Computed values

When Ag2 As3 Cu1 Sr3 [R32] (-3% equibiaxial strain in (10-10), other strain components zero) is calculated with PET-OMAD-S (machine-learned potential) (remark: without LO-TO splitting), the maximum zone-center phonon frequency (no LO-TO splitting) is 251 cm^-1. We ran r²SCAN+D4 on Ca2Al2Se5 [Ima2] (remark: without LO-TO splitting) and found that its maximum zone-center phonon frequency (no LO-TO splitting) is 373 cm^-1. We ran PET-OMAD-S (machine-learned potential) on PbSiGe6 [I-4] (+3% biaxial strain in the (001) plane) (remark: without LO-TO splitting) and found that its maximum zone-center phonon frequency (no LO-TO splitting) is 332 cm^-1. When Ba3 In1 O1 [Pm-3m] is calculated with PBEsol (remark: without LO-TO splitting), the maximum zone-center phonon frequency (no LO-TO splitting) is 145 cm^-1. When Pb1 S1 Se1 Sn2 Te1 [I4mm] is calculated with PBEsol (remark: without LO-TO splitting), the maximum zone-center phonon frequency (no LO-TO splitting) is 158 cm^-1. When Ag2 Ge1 S3 Te1 Zn1 [Cm] is calculated with PBEsol (remark: without LO-TO splitting), the maximum zone-center phonon frequency (no LO-TO splitting) is 356 cm^-1. We ran PET-OMAD-S (machine-learned potential) on rock-salt YN [Fm-3m] (-1.5% uniaxial strain along [001]) (remark: without LO-TO splitting) and found that its maximum zone-center phonon frequency (no LO-TO splitting) is 289 cm^-1. We ran PET-OMat-S (machine-learned potential) on Bi1 Ca1 [P6_3/mmc] (under biaxial strain of -1.6% in the (0001) plane) (remark: without LO-TO splitting) and found that its maximum zone-center phonon frequency (no LO-TO splitting) is 178 cm^-1. When vulcanite copper monotelluride [Pmmn] (under biaxial strain of +1.5% in the (001) plane) is calculated with HSE06+D3(BJ) (remark: without LO-TO splitting), the maximum zone-center phonon frequency (no LO-TO splitting) is 209 cm^-1. We ran PET-OMAD-S (machine-learned potential) on As3 Sb1 Sc4 [Cmmm] (remark: without LO-TO splitting) and found that its maximum zone-center phonon frequency (no LO-TO splitting) is 284 cm^-1. We ran PET-OMat-S (machine-learned potential) on Ag1 Al1 Ca1 La1 [P4mm] (remark: without LO-TO splitting) and found that its maximum zone-center phonon frequency (no LO-TO splitting) is 201 cm^-1. When Ta3W2Cu [P4/mmm] is calculated with PBEsol (remark: without LO-TO splitting), the maximum zone-center phonon frequency (no LO-TO splitting) is 189 cm^-1. When B1 P1 Si2 [I-42d] is calculated with PBEsol (remark: without LO-TO splitting), the maximum zone-center phonon frequency (no LO-TO splitting) is 766 cm^-1. We ran BEEF-vdW on Ag1 Pd2 Sn2 [P-3m1] (remark: without LO-TO splitting) and found that its maximum zone-center phonon frequency (no LO-TO splitting) is 166 cm^-1. When PdPtH6 [R-3] (+0.8% biaxial strain in the (10-10) plane) is calculated with HSE06 (remark: without LO-TO splitting), the maximum zone-center phonon frequency (no LO-TO splitting) is 2119 cm^-1. When zinc-blende CdSe [F-43m] (-3% biaxial strain in the (110) plane) is calculated with HSE06 (remark: without LO-TO splitting), the maximum zone-center phonon frequency (no LO-TO splitting) is 172 cm^-1. Experimentally, unstrained CdSe (zincblende, F-43m) has a zone-centre TO phonon of 169 cm⁻¹ (300 K).